DFT results

Ru2Ir9Co in P4/mmm, no. 123, at 1.5 GPa
functional: PBEsol
volume: 13.6 Å³ per atom

CsNaTeSe in P3m1, no. 156
functional: PBEsol
remark: doubtful: two programs disagree under PBEsol
hole mass (harmonic mean over directions): 1.519 m_e

Mg6SnAl in P4/mmm, +1.5% biaxial strain in the (100) plane
functional: LDA
density of states within about 0.2 eV of the Fermi level: 0.425 states/eV per atom

Rb2In2PbSn in P4mm
functional: MACE-MPA-0 (machine-learned potential)
volume: 38.2 Å³ per atom

FePt4Ni4 in I4/mmm, -0.8% uniaxial strain along [100]
functional: PBEsol+DMFT
largest lasting moment of a d shell in the paramagnet: 2.740 μB
largest instantaneous moment of a d shell: 2.925 μB

KMnF3 in I4/mcm, no. 140
functional: PBEsol+U
remark: not the ground state
net moment: 1.00 μB per atom

ScBN2 in R3m, no. 160
functional: TASK
mean electron mass: 1.36 electron masses

Cr2Ni2AgAu3 in Fmmm, on the lattice of Cr2Pd2AgAu3
functional: HSE06
density of states within about 0.2 eV of the Fermi level: 0.219 states/eV per atom
spin polarisation near the Fermi level: -18.07 %
largest spin moment on one atom: 4.127 μB